We ran r²SCAN+rVV10 on Fr₂BiCuCl₆ in Fm-3m and found that its mean Bader basin volume (Fr) is 39.6 Å³, its mean Bader basin volume (Bi) is 20.5 Å³, its mean Bader basin volume (Cu) is 11.9 Å³ and its mean Bader basin volume (Cl) is 29.2 Å³.

We ran r²SCAN+rVV10 on BaTeSe₃ in Pnma and found that its mean Bader basin volume (Ba) is 28.7 Å³, its mean Bader basin volume (Te) is 24.5 Å³ and its mean Bader basin volume (Se) is 34.3 Å³.

We ran DFT-r2SCAN on WPd₅Au₄ in P4/mmm and found that its mean Bader basin volume (W) is 14.2 Å³, its mean Bader basin volume (Pd) is 15.2 Å³ and its mean Bader basin volume (Au) is 17.3 Å³.

When Rb₃K₂NpS₆ in C2/m is calculated with r²SCAN+rVV10, the mean Bader basin volume (Rb) is 29.3 Å³, the mean Bader basin volume (K) is 21.1 Å³, the mean Bader basin volume (Np) is 16.7 Å³ and the mean Bader basin volume (S) is 35.5 Å³.

We ran r²SCAN+rVV10 on C₄H₄N₂O₁₀V₄Zn in Cmcm and found that its mean Bader basin volume (Zn) is 8.5 Å³, its mean Bader basin volume (V) is 7.6 Å³, its mean Bader basin volume (C) is 9.8 Å³, its mean Bader basin volume (O) is 15.6 Å³, its mean Bader basin volume (N) is 13.0 Å³ and its mean Bader basin volume (H) is 5.2 Å³.

We ran DFT-r2SCAN on Mg8Ir2Zn in C2/m and found that its mean Bader basin volume (Mg) is 7.1 Å³, its mean Bader basin volume (Ir) is 50.4 Å³ and its mean Bader basin volume (Zn) is 42.1 Å³.

When ZnInGaTe2S2 in P1 is calculated with r²SCAN+rVV10, the mean Bader basin volume (Zn) is 15.1 Å³, the mean Bader basin volume (In) is 21.3 Å³, the mean Bader basin volume (Ga) is 15.2 Å³, the mean Bader basin volume (Te) is 39.3 Å³ and the mean Bader basin volume (S) is 29.9 Å³.

When Nb₃Ru₂Au in P4/mmm is calculated with DFT-r2SCAN, the mean Bader basin volume (Nb) is 13.9 Å³, the mean Bader basin volume (Ru) is 18.0 Å³ and the mean Bader basin volume (Au) is 21.3 Å³.

When CeAm₂N₃ in Immm is calculated with DFT-r2SCAN, the mean Bader basin volume (Ce) is 17.3 Å³, the mean Bader basin volume (Am) is 18.5 Å³ and the mean Bader basin volume (N) is 13.8 Å³.

We ran DFT-r2SCAN on Sc4NiRu2In in R-3m and found that its mean Bader basin volume (Sc) is 10.8 Å³, its mean Bader basin volume (Ni) is 19.8 Å³, its mean Bader basin volume (Ru) is 26.4 Å³ and its mean Bader basin volume (In) is 24.0 Å³.

When Tl₃Pb₂US₆ in C2/m is calculated with r²SCAN+rVV10, the mean Bader basin volume (Tl) is 30.2 Å³, the mean Bader basin volume (Pb) is 24.5 Å³, the mean Bader basin volume (U) is 18.6 Å³ and the mean Bader basin volume (S) is 28.1 Å³.

We ran r²SCAN+U on TaV(PO4)3 in R3c and found that its mean Bader basin volume (Ta) is 8.8 Å³, its mean Bader basin volume (V) is 6.7 Å³, its mean Bader basin volume (P) is 2.8 Å³ and its mean Bader basin volume (O) is 16.1 Å³.

When C15H13N3O3 in P-1 is calculated with r²SCAN+rVV10, the mean Bader basin volume (C) is 10.1 Å³, the mean Bader basin volume (H) is 6.3 Å³, the mean Bader basin volume (O) is 15.5 Å³ and the mean Bader basin volume (N) is 10.5 Å³.

We ran DFT-r2SCAN on Y₂Ni₂Sb in P4/mbm and found that its mean Bader basin volume (Y) is 15.5 Å³, its mean Bader basin volume (Ni) is 19.0 Å³ and its mean Bader basin volume (Sb) is 30.0 Å³.

When Zr6RuZn5 in Cmmm is calculated with DFT-r2SCAN, the mean Bader basin volume (Zr) is 16.0 Å³, the mean Bader basin volume (Ru) is 24.9 Å³ and the mean Bader basin volume (Zn) is 19.5 Å³.

When Hf2NiIr5 in Pbam is calculated with DFT-r2SCAN, the mean Bader basin volume (Hf) is 11.0 Å³, the mean Bader basin volume (Ni) is 11.7 Å³ and the mean Bader basin volume (Ir) is 17.2 Å³.